Formula	Symmetry	Theory	Result
rhombohedral Sr2InGa3O8	R-3m, rhombohedral	HSE06	density 5.683 g/cm³; mean distance to the nearest neighbour 2.084 Å; lattice constant a 6.293 Å; lattice constant c 16.03 Å; mean distance from In to its 6 nearest neighbours 2.191 Å; mean distance from Ga to its 6 nearest neighbours 2.046 Å
Ba2ZnCdO2S2	Cm	PBEsol	density 5.147 g/cm³; mean distance to the nearest neighbour 2.237 Å; lattice constant a 25.17 Å; lattice constant b 4.113 Å; lattice constant c 7.127 Å; β of the conventional cell 106.4 °
monoclinic La2Cd3Ga2	C2/m, monoclinic	r2SCAN	density 7.260 g/cm³; mean distance to the nearest neighbour 2.935 Å; lattice constant a 11.12 Å; lattice constant b 4.648 Å; lattice constant c 7.131 Å; β of the conventional cell 110.5 °
orthorhombic BaNiIrAs2	F222, orthorhombic	r2SCAN	density 8.504 g/cm³; mean distance to the nearest neighbour 2.598 Å; mean distance from Ni to its 4 nearest neighbours 2.411 Å